Computed values

Ba4SnS5 (R-3m), (0001) surface
functional: band alignment in G0W0 (on r2SCAN's bands)
remark: the crystal distorts in a learned potential
ionisation potential of the most stable crystal face from one-shot GW: 5.91 eV
one-shot GW electron affinity at the most stable facet: 3.52 eV

B-Ta₂O₅
functional: r2SCAN+rVV10
volumetric mass density: 8.87 g cm⁻³
energy relative to competing phases: -132 meV per atom
cohesive energy: 7.55 eV/atom
experiment: Ta2O5 (phase not stated): density = 8.2 g/cm³ (printed as specific gravity), cohesive energy = 7.16 eV per atom (atomization enthalpy at 298 K, from measured heats, thermochemical cycle)

GaLaTe₂ (Cmcm)
functional: r2SCAN+rVV10
average volume per atom: 33 Å³ per atom

ordered Ge₀.₇₅Si₀.₂₅O₂ (P3₂21)
functional: r2SCAN0
computed smallest direct gap: 7.28 eV
computed energy gap including spin-orbit interaction: 7.25 eV
volumetric mass density: 3.89 g cm⁻³
energy relative to competing phases: 48 meV per atom

HfPd12Pb3 (P4/mmm)
functional: r²SCAN
net magnetic moment μ: 0.0 Bohr magnetons per atom

WVTa(031) surface (Imma)
functional: r²SCAN
γ_surf: 3.5 J m⁻²

Ni₂MgF₆ (P3̄1m)
functional: r²SCAN
volumetric mass density: 4.38 g cm⁻³
energy relative to competing phases: 30 meV per atom
cohesive energy: 4.55 eV/atom

CeFeB4 (Pbam), (211) surface
functional: RPBE
RPBE adsorption energy of N: -1.81 eV

UO₂(C₃H₁₂N₂)(SO₄)₂·H₂O (P2/c)
functional: r2SCAN+rVV10
enthalpy of formation: -1.1 eV/atom

PbNi8Co3(PO4)8 (P1)
functional: r2SCAN+U
average volume per atom: 11 Å³ per atom

Al₇InMg₁₆Ag₈Te₃₂ (I4̄2m)
functional: HSEsol
enthalpy of formation: -0.7 eV/atom

BiPbS₂F (P4/nmm)
functional: r2SCAN+rVV10
enthalpy of formation: -1.1 eV/atom

Zr₄O(112̄3) surface (R3̄)
functional: r²SCAN
γ_surf: 1.9 J m⁻²

CrInMgS₄ (Imma), V_In⁰ defect
functional: r²SCAN
net moment change per monovacancy (ΔM_vac): 0.57 μB

Ga₃BeIr₄ (P4/mmm)
functional: r²SCAN
shear modulus: 105 GPa
elastic modulus: 277 GPa

NiGd₂P₂ (P6₃/mmc)
functional: r²SCAN
average volume per atom: 20 Å³ per atom